Formula, Space group, Method, Effective mass of electrons [m_e]
PbZnTe₂, "C2/m, #12", r2SCAN, 0.20